Simulation summary

rev-vdW-DF2 run on CO2(ads) → CO(ads) + O(ads) over CO-precovered (6.6 per nm²) Al/Co-terminated CoAl(110), 0.91 nm² cell (remark: this method missed its lab check on clean surfaces' barriers; the layer rearranges into a higher form than its reference, and a lower one may exist; any barrier to entering the layer is left out) finished: TS energy vs. gas-phase reactant = -0.34 eV
optB88-vdW//rev-vdW-DF2 run on reaction Ru(C2H5)Cp(CO)2* → Ru(C2H5)(CO)2* + (Cp)* on Ru(0001) precovered with 3.1 C2H5 per nm², 1.59 nm² cell (remark: the same calculation in rev-vdW-DF2 missed its lab check on clean surfaces' barriers; the barrier may be too high, as the path starts above the reactants' lowest state; the path may rise further; any barrier to entering the layer is left out; only an estimate, as no saddle converged) finished: TS energy vs. gas-phase reactant = -2.02 eV
RPBE//rev-vdW-DF2 run on reaction H2* → 2 H* on Ru/Si-terminated CsCl-type RuSi(110) precovered with 8.2 Cl per nm², 0.97 nm² cell (remark: the layer has a lower arrangement that the search missed; the surface itself rearranges; the search may have missed a lower arrangement of the layer) finished: TS energy vs. gas-phase reactant = 0.83 eV, transition-state destabilization relative to the clean surface, both energies referenced to the gas (positive = less stable) = 0.86 eV
r2SCAN+rVV10//rev-vdW-DF2 run on reaction MoHCp(CO)3* → MoH(CO)3* + (Cp)* on Mo(110) precovered with 11.4 O per nm², 1.75 nm² cell (remark: the same calculation in rev-vdW-DF2 missed its lab check on clean surfaces' barriers; the layer has a lower arrangement that the search missed; the barrier may be far too high, as the path may not begin at the reactant's lowest pose; the layer rearranges into a higher form than its reference, and a lower one may exist; DFT didn't follow the whole path) finished: TS energy vs. gas-phase reactant = 1.02 eV
optB88-vdW//rev-vdW-DF2 run on reaction Ru(dmbd)(CO)3* → Ru(CH3C(CH2)C(CH2)CH2)(CO)3* + H* on Al-terminated RuAl(100) precovered with 22.3 Ru per nm², 1.61 nm² cell, dmbd: 2,3-dimethylbutadiene (remark: the same calculation in rev-vdW-DF2 missed its lab check on clean surfaces' barriers; the search may have missed a lower arrangement of the layer) finished: TS energy vs. gas-phase reactant = -4.91 eV
RPBE//rev-vdW-DF2 run on reaction Cu(Me-amd)* → Cu* + Me-amd* on Al-terminated θ-CuAl2(001) precovered with 6.8 CH3 per nm², 1.46 nm² cell, Me-amd: N,N'-dimethylacetamidinate (remark: the saddle has no imaginary mode on a rigid slab; the surface itself rearranges; the layer rearranges into a higher form than its reference, and a lower one may exist) finished: TS energy vs. gas-phase reactant = -0.89 eV
r2SCAN+rVV10//rev-vdW-DF2 run on the reaction NiCp(NO)* → Ni(NO)* + (Cp)* on Ni/Si-terminated NiSi(111) precovered with 2.6 N(CH3)2 per nm², 1.16 nm² cell (remark: the same calculation in rev-vdW-DF2 missed its lab check on clean surfaces' barriers; the layer rearranges into a higher form than its reference, and a lower one may exist; the path may rise further; only an estimate, as no saddle converged) finished: TS energy vs. gas-phase reactant = -0.83 eV
RPBE//rev-vdW-DF2 run on SiH3N(CH3)2* → SiH2N(CH3)2* + H* on the Si-terminated MnP-type RhSi(011) surface (b < a < c setting) with 12.6 Si nm⁻² preadsorbed, 1.58 nm² cell (remark: the search may have missed a lower arrangement of the layer) finished: TS energy vs. gas-phase reactant = 0.81 eV
optB88-vdW//rev-vdW-DF2 run on TiSi2(111) surface reaction Si3H8* → SiH3SiH2SiH2* + H* (C54 structure, Si-terminated slab, 15.4 at./nm² of preadsorbed F), 1.36 nm² cell (remark: the same calculation in rev-vdW-DF2 missed its lab check on clean surfaces' barriers; the layer has a lower arrangement that the search missed; the surface itself rearranges; counts from the reactant's rearranged layer; may include a further rebuilding of the surface) finished: TS energy vs. gas-phase reactant = 1.02 eV
RPBE//rev-vdW-DF2 run on reaction Ir(Me-amd)(CO)2* → Ir(Me-amd)(CO)* + CO* on Ir(111) precovered with 15.5 Zn per nm², 1.61 nm² cell, Me-amd: N,N'-dimethylacetamidinate finished: TS energy vs. gas-phase reactant = 1.83 eV, transition-state destabilization relative to the clean surface, both energies referenced to the gas (positive = less stable) = 2.47 eV
optB88-vdW//rev-vdW-DF2 run on the reaction Si3H8* → SiH3SiHSiH3* + H* on Co/Si-terminated CoSi(100) precovered with 3.4 CO per nm², 1.17 nm² cell (remark: the same calculation in rev-vdW-DF2 missed its lab check on clean surfaces' barriers; the barrier may be too low, as DFT didn't follow the whole path) finished: TS energy vs. gas-phase reactant = -2.10 eV
rev-vdW-DF2 run on reaction HCOOH* → HCO* + OH* on Rh(111) precovered with 1.9 (MeCp) per nm², 1.57 nm² cell (remark: this method missed its lab check on clean surfaces' barriers; any barrier to entering the layer is left out) finished: TS energy vs. gas-phase reactant = -0.28 eV
rev-vdW-DF2 run on Cl loss from Ta(CH3)3Cl2* to give Ta(CH3)3Cl* and Cl* on the Si-terminated (10-12) facet of TaSi2 already carrying 6.5 I adatoms per nm², 1.53 nm² cell (remark: this method missed its lab check on clean surfaces' barriers; the saddle has no imaginary mode on a rigid slab; the surface itself rearranges; the layer rearranges into a higher form than its reference, and a lower one may exist; the search may have missed a lower arrangement of the layer; the saddle is mainly another motion than the bond's breaking) finished: TS energy vs. gas-phase reactant = 1.29 eV
r2SCAN+rVV10//rev-vdW-DF2 run on Al(CH3)2Cl* → Al(CH3)2* + Cl* step on Al-terminated Al3Ti(110) at a CH3CH(CH3)O precoverage of 3.6 nm⁻², 1.4 nm² cell (remark: the same calculation in rev-vdW-DF2 missed its lab check on clean surfaces' barriers; the saddle has no imaginary mode on a rigid slab; the layer rearranges into a higher form than its reference, and a lower one may exist; any barrier to entering the layer is left out) finished: TS energy vs. gas-phase reactant = -0.54 eV
rev-vdW-DF2 run on reaction N2* → 2 N* on Si-terminated NbSi2(10-12) precovered with 5.9 N per nm², 1.53 nm² cell (remark: this method missed its lab check on clean surfaces' barriers; the surface itself rearranges; counts from the reactant's rearranged layer) finished: TS energy vs. gas-phase reactant = 0.57 eV, transition-state destabilization relative to the clean surface, both energies referenced to the gas (positive = less stable) = 0.42 eV
r2SCAN+rVV10//rev-vdW-DF2 run on the reaction SiH2Cl2* → SiH2Cl* + Cl* on Si-terminated CoSi2(111) precovered with 2.7 Me-amd per nm², 1.49 nm² cell, Me-amd: N,N'-dimethylacetamidinate (remark: the same calculation in rev-vdW-DF2 missed its lab check on clean surfaces' barriers; the layer has a lower arrangement that the search missed; the barrier may be too low, as DFT didn't follow the whole path; any barrier to entering the layer is left out) finished: TS energy vs. gas-phase reactant = -0.40 eV